Calculated properties

formula, symmetry, system, method, result
Al2GaPt4Y, R-3m, "neutral aluminum-on-gallium antisite defect, 32-atom supercell", HSE12, average DOS within approximately ±0.4 eV of the Fermi level 0.193 states/eV per atom
Fr5AuBr4, I4/mmm, -, HISS, m_e* 0.41 mₑ